First-principles data

Calculations on L10 ZnNi(110) surface (film thickness 3.8 Å) with PBE yield a γ_surf of 1.49 J/m².

With PBE, we obtain for Heusler SnAg₂Li(110) surface (film thickness 9.3 Å) (remark: doubtful: it includes the strain energy of another functional's geometry) a γ_surf of 0.56 J/m².

Calculations on a sheet of PbTiBr6 [R3] (1 layer) with rSCAN yield a computed lowest direct bandgap of 1.677 eV.

With PBEsol, we obtain for ferroelectric lithium metaniobate(11-20) surface [R3c] (film thickness 10.3 Å) an E_vac − E_VBM of 6.99 eV.

Calculations on tetragonal MnLaAs(100) surface [P4/nmm] (film thickness 4.0 Å) with r2SCAN+rVV10 (remark: doubtful) yield a D(E) averaged from about 0.2 eV below to about 0.2 eV above EF of 0.245 states/eV per atom and a spin polarization ratio near the Fermi energy of 53.86 %.

Calculations on Na3LiC2O6 [Cm] with PBE yield a CBM effective mass of 0.66 mₑ.

Calculations on FeAlF5 [Immm] with PBE yield a max. atomic spin moment ms of 3.659 Bohr magnetons.

Calculations on a neutral native Ti interstitial (Tiᵢ) in fcc titanium (supercell size: 27 atoms) with PBE yield a D(E) averaged from about 0.4 eV below to about 0.4 eV above EF of 1.574 states/eV per atom.

With PBEsol, we obtain for the (010) surface of SnGeO4 [Cmmm] (6.6 Å film) an E_vac − E_VBM of 7.73 eV.

Calculations on the (100) surface of LaScSi [I4/mmm] (8.7 Å film) with WC yield a D(E) averaged from about 0.2 eV below to about 0.2 eV above EF of 1.459 states/eV per atom.

Calculations on rhombohedral magnesium silicon diphosphide(10-10) surface [R-3m] (film thickness 4.1 Å) with PBE yield a D(E) averaged from about 0.2 eV below to about 0.2 eV above EF of 0.397 states/eV per atom.

Calculations on rhombohedral Ge₄TeSe₃ [R3m] with PBEsol yield a density ρ of 5.875 g/cc, an avg. NN distance rNN of 2.674 Å, a cell length a of 7.974 Å, a lattice parameter c of 10.09 Å, an average distance from Te to its 6 nearest neighbors of 2.865 Å and an average distance from Se to its 6 nearest neighbors of 2.859 Å.